Calculated properties

compound & case & method & remark & reaction energy [eV] \\
\hline
O-vacancy defect near the interface between SiO2 and Ge(001) & 0.5 Å into the amorphous SiO2 from interface 1, total charge 0, reaction: Si-Ge + H2 → Si-H + H-Ge & HISS & one path at one site in one model; an end point may not be fully relaxed; may include a change elsewhere in the stack; the path dips below its start; the reactants have a lower arrangement; not checked against measurements & -0.95 \\
an As dangling bond (backed by one As, one Ga and one In) near the interface of Al2O3 on As-terminated In0.5Ga0.5As(001) & 1.4 Å into the In0.5Ga0.5As from interface 2, the lower As-terminated (001) face of In0.5Ga0.5As against Al2O3, total charge 0, reaction: As-H + H2O → As-OH + H2 & HSE06 hybrid DFT & one path at one site in one model; an end point may not be fully relaxed; may include a change elsewhere in the stack; the path dips below its start; not checked against measurements & 1.30 \\
dangling-bond C adatom (over second-layer C, Si3 backbonds) near SiO2/4H-SiC on the polar faces & 0.5 Å into the amorphous SiO2 from interface 1, the Si face, (0001), of 4H-SiC against SiO2, total charge 0, reaction: among the atoms of C• + H2O, a step that breaks Si-C and O-H and forms C-H & r2SCAN meta-GGA & one path at one site in one model; the start is hardly a minimum; not checked against measurements & -3.30 \\
•Ga≡N3 defect near the interface of SiO2 on polar-face Al0.25Ga0.75N & 0.6 Å into the Al0.25Ga0.75N from interface 1, the metal face, (0001), of Al0.25Ga0.75N against SiO2, total charge 0, reaction: among the atoms of Ga-H + HF, a step that breaks Ga-H and O-H and forms Al-F, Ga-O, Ga-O and H-H & r2SCAN meta-GGA & one path at one site in one model; may include a change elsewhere in the stack; not checked against measurements & 0.49 \\